First-principles data

Bi$_{2}$S$_{2}$Se [R-3m]
functional: mBJ
CBM effective mass: 0.26 m₀